Computed values

Ba2MoO4 (I4/mmm, No. 139), (001) facet, 20.2 Å thick by DFT (LDA) (remark: doubtful: it includes the strain energy of another functional's geometry) => E_surf 0.60 J/m^2
AuSnBi (F-43m, No. 216), (110) facet, 12.1 Å thick by vdW-DF-C09 => E_surf 0.72 J/m^2
HfZr4C4N (I4/mmm, No. 139), (110) facet, 4.6 Å thick by DFT-r2SCAN => E_surf 1.79 J/m^2
Ru3GaAl2 (Cmmm, No. 65), (010) facet, 19.0 Å thick by DFT-PBEsol => E_surf 2.59 J/m^2
La2RuIr3 (P63/mmc), (10-10) surface, 14.1 Å film by optPBE-vdW (remark: doubtful: it includes the strain energy of another functional's geometry) => E_surf 1.65 J/m^2
Zr2AlSi2 (Immm, No. 71), (100) facet, 7.7 Å thick by BEEF-vdW (remark: doubtful: it includes the strain energy of another functional's geometry) => E_surf 1.86 J/m^2
BaBi3 (Pm-3m), (311) surface, 6.1 Å film by PET-OMAD-S (machine-learned potential) => E_surf 0.42 J/m^2
Ca2CdAsBi (Cmc21), (100) surface, 6.7 Å film by MACE-MPA-0 (machine-learned potential) => E_surf 0.66 J/m^2